Calculated properties

[DFT-HSE06] TiNi4Al5 [P4/mmm], -1% biaxial strain in the (001) plane: density of states within about 0.2 eV of the Fermi level = 0.281 states/eV per atom
[DFT (LDA)] H-phase Ti₂AlN, ε = +1.6% along [0001], all other strain components zero: density of states within about 0.2 eV of the Fermi level = 0.470 states/eV per atom
[v2-sregTM] tetragonal Mg₂ScHg [I4/mmm, No. 139]: density of states within about 0.2 eV of the Fermi level = 0.410 states/eV per atom
[DFT-r2SCAN] V4Mn3Ru [Pmmm]: density of states within about 0.2 eV of the Fermi level = 0.530 states/eV per atom
[optB88-vdW+SOC] tetragonal SrCoCdGa₂ [P4/mmm, No. 123], with the lattice vectors of SrCoZnGa₂: density of states within about 0.2 eV of the Fermi level = 0.717 states/eV per atom, largest spin moment on one atom = 0.001 μB
[LAK] WIrO4 [Cmmm], +1% biaxial strain in the (100) plane: density of states within about 0.2 eV of the Fermi level = 0.234 states/eV per atom
[DFT-r2SCAN] KCuZnO2 [C2/m]: density of states within about 0.2 eV of the Fermi level = 0.156 states/eV per atom
[BLYP] TiPd2Ag4 [C2/m]: density of states within about 0.2 eV of the Fermi level = 0.466 states/eV per atom